DFT results

- C14H12CdN6O6 (P21/c, #14): r2SCAN+rVV10 Cd 4d orbital occupancy per atom 10, Cd 4d-band center vs. VBM (occupied states) -6.90 eV, C 2p orbital occupancy per atom 2.3, C 2p-band center vs. VBM (occupied states) -5.58 eV, O 2p orbital occupancy per atom 4.9, O 2p-band center vs. VBM (occupied states) -3.98 eV